Computed values

Task: estimate the PW91+U result for cubic perovskite BaTiO3 (ε_[110] = +0.5%, uniaxial).
Answer: directionally averaged hole effective mass (harmonic mean) 1.148 m₀, energy relative to the unstrained structure 0.189 meV/atom and uniaxial stress (tension positive) 1.330 GPa

Q: What does DFT-PBEsol give for InB2P3 (R3, rhombohedral)?
A: The directionally averaged hole effective mass (harmonic mean) is 0.339 m₀.

Q: What does DFT-PBEsol give for Al3P2As (P3m1, trigonal)?
A: The directionally averaged hole effective mass (harmonic mean) is 0.299 m₀.

Q: What does DFT-r2SCAN give for Pb2HfZrO6 (I4mm, tetragonal)?
A: The directionally averaged hole effective mass (harmonic mean) is 0.598 m₀.